First-principles data

ωB97M-V//ωB97X-D3(BJ) gives gaseous LaH(OEt)2 (name: diethoxohydridolanthanum) a H 1s contribution to the orbital from which the electron is removed in vertical ionisation of 65 %, a La 5d contribution to the orbital from which the electron is removed in vertical ionisation of 12 %, a La 6s contribution to the orbital from which the electron is removed in vertical ionisation of 10 %, an O 2p contribution to the orbital from which the electron is removed in vertical ionisation of 7 % and an rms radius of the orbital vacated by ionization without geometry relaxation of 1.6 Å.